Crystal, Space group, Theory, Volume per atom [Å^3/atom]
HLa2LiO3, "Immm, orthorhombic", PBEsol, 12